{"formula": "CsRbGd2Se4 (cesium rubidium gadolinium selenide)", "sg": "#10", "xc": "PET-OMat-S (machine-learned potential)", "volume [Å³ per atom]": 33.0}
{"formula": "CaMg2S3 (calcium magnesium sulfide)", "sg": "#164", "xc": "DFT-PBEsol", "volume [Å³ per atom]": 19.0}